Computed values

When the (Mn_Ga + O_N) complex in GaN (charge 0, spin 5/2, about Cs symmetry, nucleus: Mn with 3 N at 2.05 Å and 1 O at 2.16 Å, part of the defect and with the most spin) is calculated with r2SCAN on HSE06 geometries (remark: transition-metal guests' couplings missed their lab check; the orbital term is left out, and may be large), the ⁵⁵Mn isotropic hyperfine coupling constant is -65.5 MHz and the axial hyperfine constant b(⁵⁵Mn) (A∥ = A_iso + 2b) is -2.38 MHz. When the point defect Mn_Ti in rutile TiO2 in #136 (charge +1, spin 2, about C1 symmetry, nucleus: Mn with 6 O at 1.86 to 1.96 Å, part of the defect and with the most spin) is calculated with r2SCAN on HSE06 geometries (remark: transition-metal guests' couplings missed their lab check; a lower, rearranged state exists; the orbital term is left out, and may be large), the ⁵⁵Mn isotropic hyperfine coupling constant is -90.1 MHz and the axial hyperfine constant b(⁵⁵Mn) (A∥ = A_iso + 2b) is 1.50 MHz. We ran HSE06 hybrid DFT on the point defect Mn_Si in zinc-blende SiGe (an ordered alloy, charge +1, spin 1, about Td symmetry, nucleus: Mn with 4 Ge at 2.51 Å, part of the defect and with the most spin) (remark: transition-metal guests' couplings missed their lab check; may be spin-contaminated; the orbital term is left out, and may be large) and found that its ⁵⁵Mn isotropic hyperfine coupling constant is -65.0 MHz and its axial hyperfine constant b(⁵⁵Mn) (A∥ = A_iso + 2b) is 0.00 MHz.